First-principles data

ωB97X-D3(BJ) run on gas-phase proton-transfer reaction SiF₄ + CH₃CH(CH₃)OH → SiF₃OCH(CH₃)₂ + HF finished: first reactant's reacting Si–F bond length = 1.57 Å, MBO of the reacting Si–F bond in reactant 1 = 1.20, q(Si) (Hirshfeld, reactant 1) = 0.69 e, separation between the H and O atoms of the second reactant's reacting bond = 0.96 Å, BO_Mayer(H–O) of the reacting bond in reactant 2 = 0.98
B3LYP-D4/C-PCM run on the second transition state in the aqueous cleavage of the Si-F bond of Si(OH)3-F by OH⁻, 4 further explicit waters, etchant at 1 mol/L, associative path; at this point: Si-F breaks finished: r(Si–F_leaving) = 2.128 Å, unsigned wavenumber of the imaginary mode = 162 cm⁻¹
ωB97X-D3(BJ) run on encounter complex in the gas-phase protolytic reaction of SiF₄ with (CH₃)₂NNH₂ yielding SiF₃NHN(CH₃)₂ and HF, spin-zero state finished: r(Si–F) of the scissile bond = 1.61 Å, silicon-fluorine bond order from Mayer analysis for the bond that the reaction breaks = 1.04, r(H–N) of the scissile bond = 1.02 Å, hydrogen-nitrogen bond order from Mayer analysis for the bond that the reaction breaks = 0.98, Si-N bond distance (bond that forms during the reaction) = 2.07 Å, Mayer bond order (MBO) of the Si–N bond created during the reaction = 0.65
ωB97X-D3(BJ) run on insertion reaction SiF₄ + GeH₂ → GeH₂FSiF₃ in the gas phase finished: first reactant's reacting Si–F bond length = 1.57 Å, MBO of the reacting Si–F bond in reactant 1 = 1.20, q(Si) (Hirshfeld, reactant 1) = 0.69 e
ωB97X-D3(BJ) run on first-order saddle point of the gas-phase ligand-exchange reaction PtF₆ + SiH₃N(CH₃)₂ -> Pt(N(CH₃)₂)F₅ + SiH₃F, triplet pathway, step 2 of 2 finished: Si-F bond distance (bond that forms during the reaction) = 1.68 Å, Mayer bond order (MBO) of the Si–F bond created during the reaction = 0.79
ωB97X-D3(BJ) run on the product complex of the gas-phase reaction WF6 + Si(OH)(OSiH3)3 → W(OH)F5 + SiF(OSiH3)3, singlet; second reactant: a molecular model of a lone silanol; surface modeled: silica finished: Si-F bond distance (bond that forms during the reaction) = 1.59 Å, Mayer bond order (MBO) of the Si–F bond created during the reaction = 1.22
ωB97X-D3(BJ) run on transition state of the gas-phase ligand exchange InF3 + Si(CH3)3(N(CH3)2) → In(N(CH3)2)F2 + SiF(CH3)3, S = 0 pathway finished: forming Si–F bond length = 1.86 Å, Mayer bond index for the forming Si-F bond = 0.59